DFT-LDA gives Ag$_2$AsNa$_4$Sb (Amm2) (remark: doubtful) an average electron effective mass of 0.17 m₀. GGA-PBEsol gives Al$_2$In$_2$S$_3$Se (Pm) (remark: doubtful) an average electron effective mass of 0.39 m₀. rev-vdW-DF2 predicts that Bi$_4$GeSnTe$_8$ (C2/m) has an average electron effective mass of 0.12 m₀. GGA-PBEsol gives LaO$_6$RuSr$_2$ (R$\bar{3}$) (remark: doubtful: the gap is so narrow that the bands may be inverted) an average electron effective mass of 0.76 m₀.